DFT results

Ba2ZnTeO6 (Fm-3m, cubic) | DFT (r2SCAN) | nearest-neighbour Te–O distance 1.94 Å | nearest-neighbour Zn–O distance 2.13 Å | nearest-neighbour Ba–O distance 2.88 Å
Sr4BiAsO (I4mm) | hybrid DFT (HSE06) | optical dielectric constant 7.21 | index of refraction 2.68 | refractive index anisotropy (Δn) 0.075 | normal-incidence reflectance below the band gap 0.209 | α_el 33.2 Å³ per formula unit
MnZrTe3 (P21/m, monoclinic), T = 300 K | r2SCAN+rVV10 | cubic-to-harmonic force ratio in percent at classical thermal displacements 18 | percentage contribution of four-phonon processes to the scattering of heat-carrying phonons 6 | percentage of κ_lat carried by phonon coherences 9
Ca2MnTiO6 (P21/c, monoclinic) | r2SCAN+U | magnetization M 0.00 μB/atom